crystal, symmetry, functional, result
AsHoPt, "P6₃/mmc, hexagonal", DFT-r2SCAN, real part of the dielectric constant at a wavelength of 633 nm 3.3; imaginary relative permittivity (2nk) at 633 nm 14
ScZr2ZnN, P4/mmm, DFT-r2SCAN, electric field gradient Vzz at N 0.58 ×10²¹ V/m²; asymmetry parameter η of the N EFG tensor 0.00; magnitude of the N quadrupole coupling constant 0.286 MHz; maximum nitrogen nuclear quadrupole resonance (NQR) frequency 0.215 MHz